Within PBEsol, H on O's site in α-Ga2O3 (R-3c) (charge +1) is found to have a radial distance R of the 2 nearest Ga atoms from H of 1.86 angstrom, a H–Ga bond-stretching stiffness for each of the 2 Ga atoms closest to H of 0.2 eV/Å², a 3rd to 4th shortest H–Ga interatomic distance of 2.41 angstrom and a radial force constant per pair for the 3rd to 4th shortest H–Ga distances of -0.8 eV/Å². Within PBEsol, H on P's site in zinc-blende GaP (F-43m) (charge +2, H relaxed off the site) is found to have an interatomic distance between H and the closest of the gallium atoms neighboring it or its unrelaxed position of 1.66 angstrom and a distance r(H–Ga) for the 2nd to 4th nearest of the Ga atoms adjacent to H or to its site before relaxation of 3.03 angstrom.